With AMSET without the carriers' screening of phonons (r²SCAN's bands fitted to HSE06's, with spin-orbit coupling), we obtain for As4Sn3 in P-43m (temperature: 900, bands: hse06, carriers: holes, doping: 19) a polar optical phonon scattering rate of holes in the pure crystal at 900 K of 36.0 per ps, a Seebeck coefficient calculated with AMSET at 900 K and a hole concentration of 10¹⁹ cm⁻³ of 541 μV/K and a ratio of the maximum p-type power factor along the best axis to the worst-axis power factor at the same carrier concentration (AMSET, 900 K) of 1.0. With AMSET without the carriers' screening of phonons (r²SCAN's bands fitted to HSE06's, with spin-orbit coupling), we obtain for AlGeNaSn4 in P1 (temperature: 900, bands: hse06, carriers: holes, doping: 19) a polar optical phonon scattering rate of holes in the pure crystal at 900 K of 43.2 per ps and a Seebeck coefficient calculated with AMSET at 900 K and a hole concentration of 10¹⁹ cm⁻³ of 457 μV/K.